{"compound": "NaScHgCd", "space_group": "P4mm, No. 99", "method": "GGA-PBEsol", "elastic constant C13 [GPa]": 29.94, "elastic constant C33 [GPa]": 49.74, "elastic constant C44 [GPa]": 29.52, "Voigt-Reuss-Hill Poisson ratio ν_VRH": 0.286, "aggregate compressional wave velocity VP [km/s]": 3.018, "vt (polycrystal) [km/s]": 1.653}
{"compound": "Ti2Pt2GeSi", "space_group": "R3m, No. 160", "method": "GGA-PBEsol", "elastic constant C13 [GPa]": 113.0, "elastic constant C33 [GPa]": 294.1, "elastic constant C44 [GPa]": 60.97, "Voigt-Reuss-Hill Poisson ratio ν_VRH": 0.325, "aggregate compressional wave velocity VP [km/s]": 5.259, "vt (polycrystal) [km/s]": 2.680}